## cubic LuNi4Ge (F-43m, cubic)
r2SCAN meta-GGA results
average volume per atom: 13.1 A^3/atom

## tetragonal AuAgPb4 (P4/mmm, tetragonal)
r2SCAN meta-GGA results
electronic density of states near the Fermi level (within about 0.2 eV): 0.578 states/eV per atom

## tetragonal RbSrH2F (P4/mmm, tetragonal)
HSE06 hybrid DFT results
remark: without LO-TO splitting
highest Γ-point phonon frequency: 1080 cm⁻¹

## WC-type ZrTe, +1.5% strain applied along the [11-20] axis
r2SCAN meta-GGA results
remark: without LO-TO splitting
highest Γ-point phonon frequency: 203 cm⁻¹

## hexagonal FeB (P-6m2, hexagonal), under biaxial strain of +2.25% in the (11-20) plane
DFT (PBEsol) results
lowest q = 0 optical phonon frequency ν_opt (minus sign if imaginary): 545.3 cm⁻¹

## Te2SeSO8 (Cm)
HSE06 hybrid DFT results
formation enthalpy: -0.89 eV per atom

## tetragonal NaAgZnSiTe4 (I-4, tetragonal)
r2SCAN meta-GGA results
orientationally averaged electronic relative permittivity εr,∞: 7.196
long-wavelength refractive index n∞ averaged over polarisation directions: 2.683

## monoclinic Fe2CoPd (C2/m, monoclinic)
DFT (PBEsol) results
average volume per atom: 12.1 A^3/atom

## monoclinic Sn3Se2Te (P21/m, monoclinic)
r2SCAN meta-GGA results
lowest q = 0 optical phonon frequency ν_opt (minus sign if imaginary): -33.55 cm⁻¹

## CaSiN2 (Cmce)
DFT (PBEsol) results
calculated E_gap: 2.11 eV
experiment: CaSiN2 (orthorhombic, Pbca): optical gap = 4.16 eV (approximate value, diffuse reflection spectrum)

## orthorhombic CaCu2O4 (Pmna, orthorhombic)
r2SCAN meta-GGA results
remark: without LO-TO splitting
highest Γ-point phonon frequency: 708 cm⁻¹

## MgCd2HgS4 (Pm)
OFR2 results
calculated E_gap: 1.19 eV

## hexagonal Lu2TeSeH2 (P-6m2, hexagonal)
DFT-LDA results
average volume per atom: 15.6 A^3/atom

## rhombohedral GaSb (R-3m, rhombohedral), -1% strain applied along the [0001] axis
r2SCAN meta-GGA results
average volume per atom: 28.9 A^3/atom

## cubic TiPd7 (Fm-3m, cubic)
optB86b-vdW results
average volume per atom: 14.8 A^3/atom

## orthorhombic AcBr2I (Cmcm, orthorhombic)
r2SCAN meta-GGA results
remark: without LO-TO splitting
highest Γ-point phonon frequency: 145 cm⁻¹

## monoclinic HgZnCdSe3 (Cc, monoclinic)
TPSSh results
calculated minimum direct energy gap: 0.952 eV

## Ba2H2BrI (P4mm)
HSE06 hybrid DFT results
calculated minimum direct energy gap: 4.000 eV

## MnSb2 (Pnnm)
DFT (PBEsol) results
average volume per atom: 20.1 A^3/atom

## monoclinic LaCuSnS3 (P21/m, monoclinic), under biaxial strain of -2% in the (001) plane
vdW-DF-cx results
E(ε) − E(0): 3.298 meV per atom
average of the two in-plane principal stresses (tension taken as positive): -1.318 GPa

## hexagonal LiSrAs (P-6m2, hexagonal), in the unit cell of LiBaAs
PBE0@PBE results
calculated E_gap: 1.65 eV

## half-Heusler GdPdSb
PET-OMat-S (machine-learned potential) results
remark: without LO-TO splitting
highest Γ-point phonon frequency: 135 cm⁻¹

## tetragonal VRuPt2 (P4/mmm, tetragonal)
WC results
electronic density of states near the Fermi level (within about 0.2 eV): 0.959 states/eV per atom
Fermi velocity averaged over the Fermi surface: 3.330 10⁵ m/s
spin polarisation of the electronic states near the Fermi level: 33.01 %
largest local magnetic moment (spin contribution): 0.412 μB

## Al2PSb (Pmc21)
r2SCAN+D3(BJ)-ATM results
average volume per atom: 24.4 A^3/atom

## rhombohedral AgAuSn (R-3m, rhombohedral)
HSE06 hybrid DFT results
electronic density of states near the Fermi level (within about 0.2 eV): 0.261 states/eV per atom

## Rb2VCl3F (Immm), +0.8% uniaxial strain along [001]
r2SCAN meta-GGA results
remark: not the ground state; without LO-TO splitting
highest Γ-point phonon frequency: 363 cm⁻¹

## tetragonal Zr4PdAu (P4/mmm, tetragonal)
DFT-LDA results
electronic density of states near the Fermi level (within about 0.2 eV): 0.523 states/eV per atom

## tetragonal W4Rh (I4/m, tetragonal)
DFT (PBEsol) results
electronic density of states near the Fermi level (within about 0.2 eV): 1.054 states/eV per atom
GH: 102.2 GPa
VRH Young's modulus: 276.1 GPa
C11: 449.2 GPa
C12: 198.0 GPa
C13: 270.2 GPa

## AlNbO4 (P2/c)
r2SCAN+D3(BJ)-ATM results
average volume per atom: 10.0 A^3/atom

## GaAl3As4 (Pm)
PET-OMAD-S (machine-learned potential) results
GH: 35.36 GPa
VRH Young's modulus: 90.53 GPa
ν (Hill average): 0.280
estimated Vickers hardness (empirical correlation): 5.339 GPa
polycrystalline longitudinal sound velocity: 5.322 km/s
S-wave velocity of the polycrystalline material: 2.941 km/s

## trigonal CuInSe2 (P3m1, trigonal)
DFT (PBEsol) results
formation enthalpy: -0.35 eV per atom
experiment: CuInSe2 (I-42d): formation enthalpy = -200 kJ/mol

## rhombohedral CdAlPSe (R3m, rhombohedral), in the unit cell of CdAlAsSe
TASK results
calculated E_gap: 2.73 eV